Calculated properties

According to HSE (33% exact exchange) defect energies in mass action, ZnTe, doped with 10^17.4 cm⁻³ As, grown at 950 °C with anion share 0.5 has a log10 of the free hole concentration p in cm⁻³ of 17.40, a log10(compensating charge concentration [cm^-3]) of 12.19 and a supersaturation (μ − μ_sat) of -0.903 eV.
According to PBE, the Σ = 5 (210) boundary in aluminum with two Ni segregants has an E_GB of -0.255 J m-2, a W_sep of 2.04 J m-2 and a GB expansion of 0.596 Å.